Simulation summary

[r2SCAN] LaPrNi8Ru2 in Pmma, interstitial H (remark: 4f moments left out): decrease in total magnetic moment on adding one H atom = 1.50 Bohr magnetons